First-principles data

Formula & Case & Method & Remark & Isotropic 73Ge hyperfine splitting constant of the atom bearing the most spin density, in the +1 charge state [MHz] \\
\hline
Ge vacancy defect near the (001) Ge/SiO$_{2}$ interface & 7.7 Å into the Ge from interface 1, Ge coordination 4 & DFT-HSE06 & one site in one model; this method missed its lab check & -138.6 \\